polar orthorhombic (Pca21) Hf0.5Zr0.5O2 with Al on 6.25% of the cation sites and compensating vacancies on 1.56% of the O sites, (001) film at -2% biaxial strain, one quasi-random Hf15Zr15Al2O63 cell, single domain, axis 1 the long one and 3 along the polarization as counted from fluorite by DFT (LDA) (remark: not checked against measurements) → piezoelectric constant d33,f of a clamped film (along its normal) -1.36 pm/V
polar orthorhombic (Pca21) ZrO2 with Gd on 12.5% of the cation sites and Nb on 12.5% of the cation sites, zero stress, single Zr24Gd4Nb4O64 SQS, single domain, axis 1 ∥ long axis, axis 3 ∥ P (fluorite reference) by DFT-PBEsol (remark: not checked against measurements) → piezoelectric constant d33,f of a clamped film (along c) -6.43 pm/V
HfO2:Sr (Pca2₁, 6.25% cation-site substitution, 3.12% of O sites vacant for charge balance), (111) film, +2% biaxial strain, Hf30Sr2O62 SQS cell, single domain, axis 1 = long axis, axis 3 ∥ P (fluorite reference) by r²SCAN+rVV10 (remark: not checked against measurements; the polar phase is strongly distorted) → piezoelectric constant d33,f of a clamped film (along its normal) 2.69 pm/V
Pca2₁ Hf0.5Zr0.5O2 with 6.25% Ti on the cation sites, (001) film, -2% biaxial strain, Hf15Zr15Ti2O64 SQS cell, single domain, axis 1 = long axis, axis 3 ∥ P (fluorite reference) by DFT (r2SCAN) (remark: not checked against measurements) → piezoelectric constant d33,f of a clamped film (along its normal) -1.80 pm/V
ZrO2:Bi (Pca2₁, 12.5% cation-site substitution, 3.12% of O sites vacant for charge balance), zero stress, single Zr28Bi4O62 SQS, single domain, axis 1 ∥ long axis, axis 3 ∥ P (fluorite reference) by DFT (LDA) (remark: not checked against measurements) → piezoelectric constant d33,f of a clamped film (along c) -5.70 pm/V
w-Al0.67Sc0.33N:Ga with Ga at 8.33% of cation sites, (0001) film, εxx = εyy = -2%, single SQS cell (Al28Sc16Ga4N48), single ferroelectric domain by DFT-PBEsol (remark: the same calculation in r2SCAN+rVV10 missed its lab check) → piezoelectric constant d33,f of a clamped film (along its normal) 7.34 pm/V
polar orthorhombic (Pca21) Hf0.5Zr0.5O2 with La on 6.25% of the cation sites and Ta on 6.25% of the cation sites, (001) film at -2% biaxial strain, one quasi-random Hf14Zr14La2Ta2O64 cell, single domain, axis 1 the long one and 3 along the polarization as counted from fluorite by r²SCAN+rVV10 (remark: not checked against measurements) → piezoelectric constant d33,f of a clamped film (along its normal) -2.86 pm/V
W-substituted orthorhombic Pca2_1 Hf0.5Zr0.5O2 (W on 12.5% of cation sites) compensated by vacancies on 6.25% of cation sites, zero stress, single Zr14Hf12W4O64 SQS, single domain, axis 1 ∥ long axis, axis 3 ∥ P (fluorite reference) by r²SCAN+rVV10 (remark: not checked against measurements; the polar phase is strongly distorted; functionals disagree widely) → piezoelectric constant d33,f of a clamped film (along c) -3.72 pm/V
polar orthorhombic (Pca21) Hf0.5Zr0.5O2 with V on 12.5% of the cation sites and compensating vacancies on 3.12% of the cation sites, stress-free, one quasi-random Zr14Hf13V4O64 cell, single domain, axis 1 the long one and 3 along the polarization as counted from fluorite by DFT-PBEsol (remark: not checked against measurements) → piezoelectric constant d33,f of a clamped film (along c) -10.19 pm/V
wurtzite AlN with Lu on 8.33% of the cation sites, (0001) film at +2% biaxial strain, one quasi-random Al44Lu4N48 cell, single domain by DFT (r2SCAN) (remark: the same calculation in r2SCAN+rVV10 missed its lab check) → piezoelectric constant d33,f of a clamped film (along its normal) 7.44 pm/V
Pca2₁ Hf0.5Zr0.5O2 with 6.25% Si on the cation sites, (111) film, 0% biaxial strain, Hf15Zr15Si2O64 SQS cell, single domain, axis 1 = long axis, axis 3 ∥ P (fluorite reference) by r²SCAN+rVV10 (remark: not checked against measurements) → piezoelectric constant d33,f of a clamped film (along its normal) -3.95 pm/V
HfO2:Gd (Pca2₁, 6.25% cation-site substitution, 1.56% of O sites vacant for charge balance), (001) film, -2% biaxial strain, Hf30Gd2O63 SQS cell, single domain, axis 1 = long axis, axis 3 ∥ P (fluorite reference) by DFT (r2SCAN) (remark: not checked against measurements) → piezoelectric constant d33,f of a clamped film (along its normal) -1.82 pm/V
w-Al0.75Sc0.25N:Ga with Ga at 16.7% of cation sites, (0001) film, εxx = εyy = +2%, single SQS cell (Al28Sc12Ga8N48), single ferroelectric domain by r²SCAN+rVV10 (remark: this method missed its lab check) → piezoelectric constant d33,f of a clamped film (along its normal) 12.11 pm/V
polar orthorhombic (Pca21) ZrO2 with Ga on 12.5% of the cation sites and compensating vacancies on 3.12% of the O sites, (001) film at 0% biaxial strain, one quasi-random Zr28Ga4O62 cell, single domain, axis 1 the long one and 3 along the polarization as counted from fluorite by r²SCAN+rVV10 (remark: not checked against measurements; the polar phase is strongly distorted) → piezoelectric constant d33,f of a clamped film (along its normal) -3.22 pm/V
O-deficient orthorhombic Pca2_1 ZrO2 with uncompensated vacancies on 1.56% of the O sites, film orientation: (001), biaxial strain: +2%, cell: Zr32O63, single domain, long axis: 1, polarization direction (fluorite reference): 3 by DFT-PBEsol (remark: not checked against measurements) → piezoelectric constant d33,f of a clamped film (along its normal) -7.56 pm/V
polar orthorhombic (Pca21) Hf0.5Zr0.5O2 with Lu on 6.25% of the cation sites and compensating vacancies on 1.56% of the O sites, (001) film at +2% biaxial strain, one quasi-random Hf15Zr15Lu2O63 cell, single domain, axis 1 the long one and 3 along the polarization as counted from fluorite by DFT (LDA) (remark: not checked against measurements) → piezoelectric constant d33,f of a clamped film (along its normal) -5.64 pm/V
Hf0.5Zr0.5O2:Gd (Pca2₁, 6.25% cation-site substitution, 1.56% of O sites vacant for charge balance), (111) film, -2% biaxial strain, Hf15Zr15Gd2O63 SQS cell, single domain, axis 1 = long axis, axis 3 ∥ P (fluorite reference) by DFT (r2SCAN) (remark: not checked against measurements) → piezoelectric constant d33,f of a clamped film (along its normal) -4.13 pm/V
HfO2:Ba (Pca2₁, 3.12% cation-site substitution, 1.56% of O sites vacant for charge balance), (001) film, +1% biaxial strain, Hf31BaO63 SQS cell, single domain, axis 1 = long axis, axis 3 ∥ P (fluorite reference) by DFT (LDA) (remark: not checked against measurements) → piezoelectric constant d33,f of a clamped film (along its normal) -4.84 pm/V
polar orthorhombic (Pca21) HfO2 with La on 6.25% of the cation sites and Nb on 6.25% of the cation sites, (001) film at +2% biaxial strain, one quasi-random Hf28La2Nb2O64 cell, single domain, axis 1 the long one and 3 along the polarization as counted from fluorite by DFT (LDA) (remark: not checked against measurements) → piezoelectric constant d33,f of a clamped film (along its normal) -6.67 pm/V
w-AlN:In with In at 16.7% of cation sites, (0001) film, εxx = εyy = +3%, single SQS cell (Al40In8N48), single ferroelectric domain by r²SCAN+rVV10 (remark: this method missed its lab check) → piezoelectric constant d33,f of a clamped film (along its normal) 6.86 pm/V
Pca2₁ ZrO2 with 12.5% Ce on the cation sites, (111) film, 0% biaxial strain, Zr28Ce4O64 SQS cell, single domain, axis 1 = long axis, axis 3 ∥ P (fluorite reference) by DFT (r2SCAN) (remark: not checked against measurements) → piezoelectric constant d33,f of a clamped film (along its normal) -2.92 pm/V
Hf0.5Zr0.5O2:Sr (Pca2₁, 3.12% cation-site substitution, 1.56% of O sites vacant for charge balance), (111) film, +3% biaxial strain, Zr16Hf15SrO63 SQS cell, single domain, axis 1 = long axis, axis 3 ∥ P (fluorite reference) by DFT (LDA) (remark: not checked against measurements; functionals disagree widely) → piezoelectric constant d33,f of a clamped film (along its normal) 3.94 pm/V
w-GaN:Y with Y at 16.7% of cation sites, (0001) film, εxx = εyy = +2%, single SQS cell (Ga40Y8N48), single ferroelectric domain by r²SCAN+rVV10 (remark: this method missed its lab check) → piezoelectric constant d33,f of a clamped film (along its normal) 6.73 pm/V
HfO2:La (Pca2₁, 6.25% cation-site substitution, 1.56% of O sites vacant for charge balance), (001) film, +3% biaxial strain, Hf30La2O63 SQS cell, single domain, axis 1 = long axis, axis 3 ∥ P (fluorite reference) by DFT-PBEsol (remark: not checked against measurements) → piezoelectric constant d33,f of a clamped film (along its normal) -12.80 pm/V